Calculated properties

At the r²SCAN level, Ge substituting for Si (next to 2 C) in Si4C (space group I41/amd) (1 in 40) shows a lattice parameter a of 3.527 Å, a c-axis lattice parameter of 25.45 Å, a ⟨d⟩ from the doped site to its 2 NNs of 2.144 Å and a relative change in volume per atom of 0.432 %.
According to LDA, the (100) surface of Ru2GeSi (space group P21) (9.5 Å film) has a vacuum work function of 4.9 eV.
According to HSE06, ordered GaP$_{0.375}$As$_{0.5}$Sb$_{0.125}$ (space group Pm) has a calculated maximum gap around the Fermi energy of 1.135 eV and a calculated HOMO-LUMO gap of 1.135 eV.
According to MS1, the (111) surface of MoZn3 (space group Pm-3m) (4.4 Å film) has a calculated bandgap energy of 0.0 eV.
At the HSE06 level, the (10-10) surface of Au2Cu3In (space group P-62m) (17.0 Å film) shows a calculated bandgap energy of 0.0 eV.
According to PBEsol, a Co substitutional on In in indium(III) antimonide (1-in-16 replacement) (remark: doubtful: the moment doesn't fit the electron count, so bands are partly filled on this k-mesh) has a calculated HOMO-LUMO gap of 0.000 eV.
According to PBEsol, Al$_{9}$CaSr$_{4}$ (space group R$\bar{3}$m) has a bulk elastic modulus of 47 GPa.
According to LDA, a thin film exposing the (0001) face of CuPt$_{2}$ (ca. 13 Å thick) has a density of electronic states g(E) within roughly 0.2 eV on either side of the Fermi level of 1.036 states/eV per atom.
According to HSE06, a 2D slab of Ag$_{2}$Br$_{6}$Mo has a density of electronic states g(E) within roughly 0.4 eV on either side of the Fermi level of 0.212 states/eV per atom, a spin polarization near the Fermi level of 34.63 % and a largest atomic spin magnetic moment of 1.730 μ_B.
According to r²SCAN, the (100) surface of NiP$_{2}$Zr (space group P4/nmm) (5.4 Å thick) has a density of electronic states g(E) within roughly 0.2 eV on either side of the Fermi level of 0.603 states/eV per atom.
According to SevenNet-l3i5 (machine-learned potential), the (001) surface of NdSF (space group P4/nmm) (13.6 Å film) has a surface formation energy of 0.5 J/m2.
According to r²SCAN, CdLaPd (space group P$\bar{6}$2m) has a density of electronic states g(E) within roughly 0.2 eV on either side of the Fermi level of 0.670 states/eV per atom.
According to GAM, a neutral Cd vacancy defect (site 2 of 4) in Cd$_{4}$S$_{6}$SeZn$_{3}$ (space group R3m) (42-site supercell, all Δμ = 0 relative to the elemental phases) (remark: doubtful: it includes the strain energy of another functional's geometry) has a formation energy E$_{f}$ of 3.4 eV.
At the HSE12 level, a Si substitutional on Mo in Al$_{5}$Mo (space group C2/c) (1-in-6 replacement) shows a density of electronic states g(E) within roughly 0.4 eV on either side of the Fermi level of 0.257 states/eV per atom.
According to r²SCAN+D4, a Se substitutional on P (site 1 of 5) in Al$_{3}$As$_{3}$B$_{5}$P$_{5}$ (space group P3m1) (1-in-15 replacement) (remark: doubtful: the cells may differ in a second way, such as a distortion that only some of them made, so their differences needn't come from the stated change) has a substitution energy E$_{sub}$ of 1.4 eV.
According to HSE06, the (100) surface of ordered AgIn$_{0.5}$Ga$_{0.5}$Te$_{2}$ (space group I$\bar{4}$2m) (15.7 Å thick) has an E$_{vac}$ − E$_{VBM}$ of 5.0 eV.
According to r²SCAN, a Zn substitutional on Al in Al$_{2}$TaTi (space group P4/mmm) (1-in-16 replacement) has a substitution energy E$_{sub}$ of 0.5 eV.
At the PBEsol+SOC level, the (10-10) surface of GdPdIn (space group P-62m) (6.6 Å film) shows a magnetic moment per atom of 2.4 μB per atom.
According to EAM (force field), Co$_{3}$Fe$_{2}$Pd$_{3}$ (space group P3m1) has a lowest zone-center optical phonon frequency (negative if imaginary) of 38.81 cm^-1.
According to PBEsol+DMFT, a neutral Co vacancy defect (site 3 of 3) in Co$_{6}$IrPt (space group Pmmm) (32-site supercell) has a maximum dynamically screened moment of a d shell in the paramagnetic state of 1.042 μ_B and a maximum instantaneous local moment of a d shell of 1.696 μ_B.
According to rev-vdW-DF2, the (010) surface of GeIrY (space group Pnma) (8.5 Å thick) (remark: doubtful: it includes the strain energy of another functional's geometry) has a surface formation energy of 1.7 J/m2.
At the GAM level, HfTa$_{5}$W$_{6}$ (space group Immm) shows a density of electronic states g(E) within roughly 0.4 eV on either side of the Fermi level of 0.902 states/eV per atom.
According to SOGGA, AgCd$_{3}$Pt (space group Cm) (remark: doubtful: it includes the strain energy of another functional's geometry) has a formation enthalpy of -0.2 eV atom⁻¹.
According to LDA, a neutral Se vacancy defect (next to 1 Ga and 3 Rh) in a sheet of GaRhSe$_{3}$ (20-site supercell, all Δμ = 0 relative to the elemental phases) (remark: doubtful: it includes the strain energy of another functional's geometry) has a formation energy E$_{f}$ of 2.5 eV.